DFT results

1. O vacancy defect near the interface of an amorphous Al2O3 film with a β-Ga2O3(-201) substrate, β-Ga2O3, d = 3.3 Å from interface 1: DFT (r2SCAN) (remark: one site in one model; a metastable level in HSE06; the same calculation in HSE06 missed its lab check) thermodynamic transition level ε(+2/+1) relative to the β-Ga2O3 VBM 2.27 eV, thermodynamic transition level ε(+1/0) relative to the β-Ga2O3 VBM 1.99 eV